Computed values

| Formula | Case | Functional | Remark | Log10 of the rate per molecule in s⁻¹ under 100 Pa of the co-reactant (200 °C) | Log10 of the rate per molecule in s⁻¹ under 100 Pa of the co-reactant (300 °C) | Log10 of the rate per molecule in s⁻¹ under 100 Pa of the co-reactant (400 °C) |
|---|---|---|---|---|---|---|
| gas-phase reaction Ir(iPr-amd)(chd) + NH3 → Ir(NH2)(chd) + HiPr-amd | chd: 1,3-cyclohexadiene, iPr-amd: N,N'-diisopropylacetamidinato | transition-state theory on PBE0-D3(BJ)//ωB97M-V | not checked against measurements; the saddle lies below the separated products; the barrier from the reactants' complex may be much higher | -1.3 | -0.7 | -0.3 |